Task: estimate the hybrid DFT (HSE06) result for B_i migration in indium monophosphide (path: the lowest for long-range travel, charge +1) (remark: a rival form or path lies close; the same calculation in r2SCAN missed its lab check).
Answer: migration volume (positive if pressure raises the barrier) -10.3 Å³, slope of the migration barrier with tensile biaxial strain in the (001) plane (minimum over orientations) 29 meV/%, slope of the migration barrier with tensile biaxial strain in the (001) plane (maximum over orientations) 65 meV/%, slope of the migration barrier with tensile strain under uniaxial stress along [110] (minimum over orientations) 7 meV/% and slope of the migration barrier with tensile strain under uniaxial stress along [110] (maximum over orientations) 52 meV/%

Task: estimate the r²SCAN+rVV10 result for the band of the O-C stretch of CH3 bonded to O (mixed with the skeletal bend at Si bonded to C and three O; 2 modes per cell) at the reacting site after the step O-H* + SiPh(OMe)3 → O-SiPh(OMe)2* + MeOH on α-cristobalite SiO2(101) with 4.9 single silanols per nm² (1.6 nm² cell) (remark: not checked against measurements; the product may have lower forms).
Answer: infrared intensity (per cell, field normal to the surface) 84 km/mol

Q: What does DFT (r2SCAN) give for cleavage through a sheet of Au on Al sites in the (111) plane of Al (Fm-3m) (3.63 Au per nm² or 1 per 4 primitive cells of the plane, neutral cell, cut between atomic planes 2.30 Å apart, with Au on the relaxed surface after cleaving)?
A: The Bader charge of Au is -1.95 e, the shortest Au-Al distance is 2.777 Å and the height of Au above the outermost host atom is -0.10 Å.

Task: estimate the r²SCAN+rVV10//rev-vdW-DF2 result for Br atom transfer from adsorbed SiBrCl3 to the Si-terminated NbSi2(10-12) surface, leaving SiCl3* (remark: not checked against measurements).
Answer: reaction energy (each species adsorbed separately) -1.26 eV

Task: estimate the DFT (r2SCAN) result for an O atom (bonded to 1 In, 2 Ga and 1 Zn; to 1 In and 2 Ga without the defect; 3.10 Å from the defect) at an O vacancy holding one H (charge -1; as H on metal; the missing O was bonded to 1 In and 2 Ga; nearest metals Ga at 1.5 Å, Zn at 1.6 Å, Zn at 2.3 Å, Ga at 2.5 Å and Ga at 3.0 Å) in amorphous InGaZnO4 (remark: not checked against measurements; a learned potential made the glass; metals trap two of the electrons, and in HSE06 such forms are almost never as stable as charge +1; without the cell's charged background, about 0.2 eV higher per unit of positive charge; with the core hole its sign may differ).
Answer: initial-state O 1s binding-energy shift (relative to its element's mean in the defect-free film) 0.29 eV and initial-state O 1s binding-energy shift (relative to the same atom without the defect) -0.25 eV

Task: estimate the harmonic transition-state theory on RPBE//rev-vdW-DF2 result for the reaction Ru(Me-amd)(CO)* → Ru(Me-amd)* + CO* on Ru(0001) (Me-amd: N,N'-dimethylacetamidinate) (remark: close to its periodic image, so may depend on the cell's size).
Answer: log10 of the forward rate constant in s⁻¹ (200 °C) 8.8, log10 of the forward rate constant in s⁻¹ (300 °C) 9.5, log10 of the forward rate constant in s⁻¹ (400 °C) 10.0 and log10 of the backward rate constant in s⁻¹ (300 °C, per site at unit coverages) 11.4

Task: estimate the harmonic transition-state theory on RPBE//rev-vdW-DF2 result for the reaction CuCl* + SiH3* → Cu* + SiH3Cl* on Cu(111) (remark: the saddle is only one stage's, and another may be higher; DFT didn't follow the whole path).
Answer: log10 of the forward rate constant in s⁻¹ (200 °C, per site at unit coverages) 6.0, log10 of the forward rate constant in s⁻¹ (300 °C, per site at unit coverages) 6.9, log10 of the forward rate constant in s⁻¹ (400 °C, per site at unit coverages) 7.6 and log10 of the backward rate constant in s⁻¹ (300 °C, per site at unit coverages) 12.1

Task: estimate the HISS result for a rhodium-on-silicon substitution in β-trisilicon tetranitride (P63/m, No. 176) (spin magnetic moments of 3 and 2 μB in charge states -2 and -3, respectively, metastable in charge state -3) (remark: one charge is never the lowest (negative U); such values missed their lab check).
Answer: emission width at 0 K (hole capture at charge -3) 0.49 eV

Q: What does optB88-vdW//rev-vdW-DF2 give for Ta((CH3)3CN)(N(CH3)2)3(NH) adsorbed on N-terminated ε-TaN(10-11) (remark: the same calculation in rev-vdW-DF2 missed its lab check)?
A: The formation energy (against Ta(s), CH4(g), NH3(g) and H2(g)) is 2.00 eV.

Task: estimate the DFT (PBEsol) result for N atoms randomly occupying interstitial sites in moly disilicide (I4/mmm, No. 139) (3.2 for every 100 atomic sites of the perfect crystal).
Answer: typical distance from N to the nearest N 5.04 Å, typical distance from N to the nearest Mo 2.05 Å, typical distance from N to the nearest Si 1.76 Å, typical distance from Mo to the nearest Mo 3.17 Å, typical distance from Mo to the nearest Si 2.55 Å and typical distance from Si to the nearest Si 2.58 Å

Q: What does r²SCAN-D4/SMD//B3LYP-D4 with no outer waters and a literature proton hydration energy give for the aqueous half-reaction [NiF3(H2O)3] + e⁻ ⇌ [NiF3(H2O)3]⁻ (remark: the same calculation in ωB97M-V/SMD missed its lab check; the method's mean absolute error on like measurements is 0.26 V)?
A: The standard reduction potential vs SHE is 1.13 V.

Q: What does LAK + Landauer transport give for the (113) twin interface in C54-phase TiSi2 (with c the longest axis and a the shortest) (remark: the same calculation in r2SCAN missed its lab check on pure metals' clean boundaries)?
A: The specific resistance is 1.66 fΩ m², the mean electron reflection probability is 50.0 % and the Landauer conductance per area is 0.3021 ×10¹⁵ S/m².

Task: estimate the rev-vdW-DF2//r²SCAN+rVV10 result for the reaction H(g) + NH2* → NH* + H2(g) (abstraction by a radical) at a surface Si atom on otherwise H-covered 4H-SiC(11-20) (a neighbouring C bears H, 1.07 nm² cell) (remark: not checked against measurements).
Answer: adsorption energy before reaction (negative if bound) -0.12 eV, reaction energy (from the separated reactants to the separated products) 0.03 eV, reaction energy (from the separated reactants to the adsorbed products, before desorption) -0.03 eV and desorption energy of the gaseous product 0.06 eV

Task: estimate the RPBE result for Zr3In (Pm-3m, No. 221).
Answer: lattice constant a 4.509 Å
Experiment gives it a = 4.46 Å (L1_2).

Task: estimate the r²SCAN+rVV10 result for a Si atom (in ClSi; bonded to Cl, and to 4 W of the surface) of reacted Si2Cl6 (split into ClSi (on W), Cl2Si (on W) and 3 × Cl (on W)) on bare W(110) slab (coverage 0.88 × 10¹⁴ cm⁻²) (remark: other products may be lower).
Answer: bond length Si-Cl 2.05 Å, shortest bond length Si-W (to the surface) 2.43 Å, longest bond length Si-W (to the surface) 2.82 Å and height above the adsorbate-free surface's top heavy atom 1.8 Å

Task: estimate the B3LYP-D4/C-PCM with no outer waters result for [TaF3(OH)2(H2O)] in aqueous solution (octahedrally coordinated, singlet spin state).
Answer: shortest bond length from Ta to F 1.912 Å, longest bond length from Ta to F 1.955 Å, shortest bond length from Ta to hydroxide 1.873 Å, longest bond length from Ta to hydroxide 1.928 Å and bond length from Ta to water 2.214 Å